DFT results

| Crystal | Space group | Functional | Cell volume per atom [Å³/atom] |
|---|---|---|---|
| tetragonal TaTiW6 | P4/mmm | mBEEF | 16 |